First-principles data

- orthorhombic TaV2NbSi4 (space group Pmmm), under an applied pressure of 12 GPa: DFT-r2SCAN density of states within about 0.2 eV of the Fermi level 0.578 states/eV per atom
- monoclinic Mo4S5Se3 (space group Pm), (001) plane strained biaxially by -1.6%: GFN1-xTB (tight binding) (remark: doubtful) hole mass (harmonic mean over directions) 2.236 m_e
- wurtzite indium arsenide (space group P63mc), (0001) plane strained biaxially by -1%: DFT-PBEsol lowest optical phonon at the zone centre (negative if imaginary) 36.87 cm⁻¹
- zinc-blende aluminum nitride: PBE+D3 mean electronic relative permittivity 4.555, long-wavelength refractive index (mean over directions) 2.134, birefringence (extraordinary less ordinary index) 0.000; vs observed: electronic permittivity 4.2 (zinc blende); AlN (wurtzite, P63mc): refractive index 2.2 (300 K)